wurtzite gallium mononitride [P6₃mc, hexagonal], (V_N–Fe_Ga) defect complex, charge 0, spin 2, about Cs symmetry, nucleus: Ga with 4 N at 1.95 Å, 3.22 Å from the atom with the most spin by hybrid DFT (HSE06) (remark: the isotropic part lacks core polarization) → A_iso(⁶⁹Ga) 10.7 MHz, axial hyperfine coupling constant b of ⁶⁹Ga (with A∥ = a + 2b) 0.98 MHz
the aqueous cleavage of the Si-Cl bond of Si(SiH3)3-Cl (a cluster model of silicon after a halogen's etch) by F⁻, 2 further explicit waters, etchant at 1 mol/L, associative path by DLPNO-CCSD(T)/CBS//B3LYP-D4 plus ωB97M-V/SMD solvation (remark: this method missed its lab check; rough, as its top isn't a saddle) → effective activation Gibbs energy at 25 °C (maximum rise above the lowest preceding minimum, reactants included) 38.8 kJ/mol, log10 of the Eyring rate constant per bond (s⁻¹) at 25 °C and 1 M etchant 6.0
Ga-substituted Ge (Fd-3m, dopant site fraction 3.12%, dopant density 1.4×10²¹ cm⁻³), periodic neutral impurities, r2SCAN lattice of the undoped host, spin-orbit coupling neglected, conduction band minimum taken at the L point by DFT (r2SCAN) (remark: not checked against measurements) → band velocity at the Fermi surface normalized to the undoped band's (corrected for the dopant array's band folding) 1.01, unfolded spectral weight at the Fermi level 92 %, Ga-derived fraction of the band at the Fermi level E_F 5.3 %, site-projected band weight at the Fermi surface (replaced atom, before doping) 3.1 %
Ru adatom on a free-standing 1H-NbS₂ monolayer containing a single top-layer S vacancy by r2SCAN+rVV10 on rev-vdW-DF2 geometries (remark: not checked against measurements; a trap on the path costs more to leave; from below, a trap on the path costs more to leave; noisy, as this method makes the sheet falsely magnetic) → crossing barrier from the upper face to the lower face, with the landed adatom as initial state 1.78 eV, E_b(bottom→top) through the sheet, referenced to the landing site 1.71 eV
ZnS (zinc monosulfide) [P6₃mc, hexagonal], 1/3[-1-123](11-22) slip, glide plane in the 1.22 Å interlayer gap by PBEsol on r2SCAN geometries (remark: not checked against measurements) → unstable stacking energy, atoms relaxed only perpendicular to the fault plane 1324 mJ/m²
gas-phase oxidative-addition TS for CuI + H₂ → CuH₂I, S = 1 pathway by ωB97X-D3(BJ) → d(H–H) of the breaking bond 1.29 angstrom, Mayer BO (H-H, breaking) 0.14, Cu-H distance (shorter forming bond) 1.52 Å, Cu-H Mayer bond order (shorter forming bond) 0.79, Cu-H distance (longer forming bond) 1.84 Å, Cu-H Mayer bond order (longer forming bond) 0.35
gas-phase dissociative ionization e⁻ + Ru(allyl)I → RuI⁺ + allyl + 2 e⁻ by r2SCAN-D4//ωB97X-D3(BJ) (remark: not checked against measurements) → 0 K thermochemical limit for the reaction 10.87 eV
amorphous TiO2 with 4.1 OH per nm², reaction Ru(C6H6)(chd) → Ru(C6H6)* + chd (Ru(C6H6)(chd) = (benzene)(1,3-cyclohexadiene)ruthenium), 1.46 nm² cell by rev-vdW-DF2//r2SCAN+rVV10 (remark: r2SCAN+rVV10 missed its lab check on barriers; a higher saddle may lie on the way; a lower path may exist; its electronic state is in doubt; one patch of a glass that a learned potential made) → activation energy from the adsorbed state 1.12 eV, energy of the transition state with respect to the separated reactants 0.16 eV
single Cu adatom on one pseudomorphic layer of Ru grown on Mo(110) by RPBE (remark: not checked against measurements; the added element's arrangement is assumed) → surface migration energy by the hopping mechanism, easiest direction 0.447 eV, hopping barrier in the direction with the second-lowest diffusion barrier 0.447 eV, adatom–surface atom exchange barrier, E_ex 0.953 eV
gas-phase reaction SiH₂Cl₂ + N₂H₄ → SiH₂ClNHNH₂ + HCl by ωB97X-D3(BJ) → 298 K reaction entropy at 1 bar -7.7 J/(mol K), ΔZPE_rxn -11.4 kJ/mol
wurtzite AlN [P63mc], B on Al's site next to a vacancy of Al, in its lowest form at each charge by hybrid DFT (HSE06) (remark: not checked against measurements) → ΔE_form at ε_vol = -1.5% (hydrostatic), q = -3, E_F at VBM -77 meV, ΔE_form at ε_vol = +1.5% (hydrostatic), q = -3, E_F at VBM 55 meV, change in defect formation energy at -2% biaxial strain in the (001) plane for charge state -3, with the Fermi level at the VBM 534 meV, change in defect formation energy at +2% biaxial strain in the (001) plane for charge state -3, with the Fermi level at the VBM -736 meV, ΔE_form (-1% strain, uniaxial stress ∥ [100], q = -3, E_F at VBM, most stable orientation) 92 meV, ΔE_form (+1% strain, uniaxial stress ∥ [100], q = -3, E_F at VBM, most stable orientation) -170 meV
free-standing ZrO₂ slab (parent phase: polar orthorhombic Pca21, orientation: (101), cation layers: 8), polar c axis, 3 O replaced by NH per 37 Å² cell on each surface, faces labeled by the as-cut polarization by HSE06 on r2SCAN+rVV10 geometries (remark: not checked against measurements; the film left that phase as it relaxed, and what it became depends on the search) → excess energy normalised to surface area, averaged over both sides, taking the crystal and free NH₃ and H₂O at 0 K as zero 2.785 J/m², total energy referenced to the monoclinic (P21/c) bulk crystal and isolated NH₃ and H₂O at T = 0 K 868.4 meV per cation, E(products) − E(reactants) per O replaced by NH when the bare slab reacts with NH₃ and liberates H₂O 0.777 eV
the gas-phase reaction Ru(C2H5)Cp(CO) + SiH3OH → RuH(OSiH3)(C2H5)Cp(CO), second reactant: a molecular model of a lone silanol, in its smallest model; surface modeled: silica by ωB97M-V//ωB97X-D3(BJ) → Eckart tunnelling factor κ at 100 °C for the highest TS 2.3, Eckart tunnelling factor κ at 200 °C for the highest TS 1.7, Eckart tunnelling factor κ at 300 °C for the highest TS 1.4, Eckart tunnelling factor κ at 400 °C for the highest TS 1.3
t-ZrO₂:Ca (P42/nmc) with 6.25% Ca on the cation sublattice and 3.12% charge-compensating V_O on the O sublattice, fully relaxed, single Zr₃₀Ca₂O₆₂ SQS by DFT-PBEsol (remark: not checked against measurements) → shortest pseudocubic lattice parameter 5.098 angstrom, intermediate pseudocubic lattice constant 5.102 angstrom, longest pseudocubic lattice parameter 5.150 angstrom
SiFI₂ adsorbed on the Si-terminated TaSi₂(10-12) surface by RPBE//rev-vdW-DF2 (remark: the same calculation in rev-vdW-DF2 missed its lab check; some starts fell apart, so it may be short-lived) → ΔE_f [HF(g)/SiH₄(g)/HI(g)/H₂(g) reference] -2.56 eV
hydroxylated α-Al₂O₃(0001) surface with 15.3 bridging OH groups per nm², band of the bend of OH bonded to two Al (the highest in wavenumber of 3 such; 6 modes per cell) at the reacting site before the step O-H* + HfCl4 → O-HfCl3* + HCl, lateral cell size 1.4 nm² by r2SCAN+rVV10 (remark: not checked against measurements) → IR intensity per cell with the field normal to the surface 59 km/mol
α-quartz SiO2 [P3221], F on O's site next to interstitial H, charge -1, spin 1/2, about C1 symmetry by r2SCAN on HSE06 geometries (remark: this charge is never the stable one) → net spin magnetization summed over all F sites 0.04 electrons, net spin magnetization summed over all H sites 0.23 electrons, net spin magnetization summed over all O sites 0.21 electrons, net spin magnetization summed over all Si sites 0.52 electrons
Al1 Au1 [P2₁/m, monoclinic], Au–Al vacancy pair, β = 92° by RPBE + transition-state theory with r2SCAN vibrations (remark: the same calculation in r2SCAN missed its lab check on diffusion in compounds; a lower path may exist) → common logarithm of the defect's diffusion coefficient, in cm²·s⁻¹, at 300 °C across (100) -7.5
amorphous oxide with a metal composition of In:Ga:Zn = 3:1:2, Ga atom (bonded to 4 O; 3.17 Å from the defect) at an O vacancy holding two H (charge 0; as two H on metals; the missing O was bonded to 2 In, 1 Ga and 1 Zn; nearest metals In at 2.1 Å, In at 2.1 Å, Ga at 2.3 Å, Zn at 2.8 Å and Ga at 3.3 Å) by HSE06 on r2SCAN geometries (remark: such values missed their lab check; a learned potential made the glass; includes a lasting rearrangement of the glass) → nuclear quadrupole coupling constant C_Q of ⁷¹Ga -15.6 MHz
Pt (platinum) [Fm-3m, cubic], Bᵢ migration, rate-limiting transition state for 3D diffusion, B adjacent to 4 Pt by DFT (r2SCAN) (remark: run without spin, though r2SCAN would give the crystal moments) → lower local-mode energy ħω_⊥ of boron transverse to the path (frozen host) 95 meV, higher vibrational energy ħω of B perpendicular to the migration path (host atoms fixed) 95 meV
amorphous oxide with a metal composition of In:Ga:Zn = 2:1:1, O atom (bonded to 2 In and 1 Ga; 2.72 Å from the defect) at interstitial H (charge -1; as H on metal; nearest metals Ga at 1.6 Å, Zn at 2.4 Å, In at 2.7 Å, In at 3.3 Å and In at 3.3 Å) by LAK on r2SCAN geometries (remark: such values missed their lab check; a learned potential made the glass; usually not the lowest form at this charge) → ¹⁷O C_Q 4.41 MHz
near-interfacial V_O defect containing 2 added H atoms, a-Al₂O₃ on a-InGaZn₄O₇, in the amorphous Al₂O₃, 0.1 Å away from interface 1 by hybrid DFT (HSE06) (remark: one site in one model; a nearby site is lower; a lower state of another sort isn't counted; a lower structure may be missing; the passivant doesn't stay bonded at the defect; not checked against measurements) → binding energy of 2 H relative to free atoms (positive = bound), with the Fermi level at the valence band maximum of amorphous InGaZn₄O₇ 8.82 eV, total detachment energy of 2 H to free atoms, Fermi level at midgap of amorphous InGaZn₄O₇ 6.35 eV
reaction CpH* → (Cp)* + H* on Si-terminated MnP-type RhSi(011) (axes b < a < c) by r2SCAN+rVV10//rev-vdW-DF2 (remark: the same calculation in rev-vdW-DF2 missed its lab check) → E_TS − E_IS, with the adsorbed reactant as initial state 1.15 eV, apparent activation energy relative to the gas-phase reactant -0.86 eV
reaction Ti(N(CH3)2)2Cl2(g) + 6 SiH3Cl(g) → TiSi2(s) + 2 CH3NCH2(g) + 4 SiCl2(g) + 10 H2(g) by CCSD(T) with measured sublimation enthalpies and rev-vdW-DF2's formation energy of the solid → enthalpy change of the reaction at 298 K 7.76 eV
amorphous oxide of Ga and Zn in the atomic ratio 1:5, O atom (neighbours Zn at 1.83 Å (which has 3 O), Zn at 1.93 Å (4 O), Zn at 1.94 Å (4 O); 3.13 Å from the defect) at an O vacancy (charge +1; the missing O was bonded to 1 Ga and 3 Zn; nearest metals Ga at 1.7 Å, Zn at 1.9 Å, Zn at 2.5 Å, Zn at 2.7 Å and Ga at 3.2 Å) by HSE06 on r2SCAN geometries (remark: a learned potential made the glass; this form is never the stable one in HSE06) → l = 0 component of the spin population in the atom's PAW augmentation sphere 0.006 electrons, spin-up minus spin-down p occupancy of the atom's PAW sphere 0.070 electrons
gaseous AlH(NEtMe), name: (ethylmethylamido)hydridoaluminium by B2GP-PLYP-D3(BJ)//ωB97X-D3(BJ) (remark: not checked against measurements) → vertical IP 7.30 eV, adiabatic ionization potential 6.22 eV, VEA 0.48 eV, EA (adiabatic) 0.97 eV, negative-ion vertical detachment energy 1.24 eV
InGaZnO4 [P2/m], Li on Zn's site next to Sn on Ga's site, with its cations ordered, in its lowest form at each charge by HSEsol (remark: the pair may not be bound; one charge would lose its carrier to a band; not checked against measurements) → double donor level (2+/+) above E_v -0.08 eV, pressure derivative of the (+2/+1) level position above the valence-band maximum -26 meV/GPa, pressure dependence of the (+2/+1) level depth below E_C, d(E_C − E_T)/dP 49 meV/GPa
clean ruthenium (0001) surface, bis(cyclopentadienyl)dimethylhafnium adsorbed, lateral cell area: 1.01 nm² by r2SCAN+rVV10 → energy of molecular adsorption, with negative values meaning bound -1.96 eV
MoOBr₄ on Mo/N-terminated β-Mo₂N(001) by detailed balance with unit sticking on rev-vdW-DF2 (remark: this method missed its lab check on binding energies) → log10 of the desorption rate constant in s⁻¹ at 200 °C -49.8, log10 of the desorption rate constant in s⁻¹ at 300 °C -37.9, log10 of the desorption rate constant in s⁻¹ at 400 °C -29.7
antipolar Pbca phase of Hf₀.₅Zr₀.₅O₂ with 12.5% Te substitution on the cation sublattice, fully relaxed, single Hf₁₄Zr₁₄Te₄O₆₄ SQS by r2SCAN+rVV10 → effective coordination number of Te 4.7, average bond length of Te 2.086 angstrom, effective coordination number of Hf 6.9, average bond length of Hf 2.140 angstrom, effective coordination number of Zr 6.8, average bond length of Zr 2.153 angstrom
W(110)/a-SiO₂/W(110) stack with 1.8 extra O atoms per nm², model's only W atom bonded to eight W and three O in the electrode in a stack by PBEsol on r2SCAN geometries (remark: atoms' shifts narrowly missed their lab check; one small model of the interface; the stack has a lower, rebuilt form) → initial-state W 4f core-level shift relative to the average line inside the electrode 0.74 eV
surface reaction HCOOH* + F* ⟶ HCOO* + HF* on the W(110) slab by RPBE//rev-vdW-DF2 (remark: not checked against measurements) → reaction energy relative to isolated adsorbed species, without coadsorbate interactions 0.44 eV